Calculated properties

r2SCAN+rVV10 predicts that a single Sn adatom at a B step (with a triangular microfacet) of Hf(0001) (remark: this method missed its lab check on barriers; the program warned about an electronic state; the slab's magnetism may be an artefact) has an Ea for step descent by hopping (initial state at the upper step edge) of 0.971 eV and an Ea for step descent by exchange (initial state at the upper step edge) of 0.135 eV.